Calculated properties

| Compound | Symmetry | System | Method | Result |
|---|---|---|---|---|
| Hf2Nb2CN3 | P4/mmm | - | r2SCAN+SOC | density of states within about 0.4 eV of the Fermi level 0.402 states/eV per atom |
| Ta3Bi2S6 | P63/mcm | - | GAM | density of states within about 0.4 eV of the Fermi level 0.379 states/eV per atom |
| famatinite Cu3SbS4 | I-42m | N substituting for S, 25% N | GAM | density of states within about 0.4 eV of the Fermi level 0.532 states/eV per atom |
| MoVS3Te | P-6m2 | - | HSE06+D3(BJ) | density of states within about 0.4 eV of the Fermi level 0.140 states/eV per atom; spin polarisation near the Fermi level 31.40 %; largest spin moment on one atom 1.206 μB |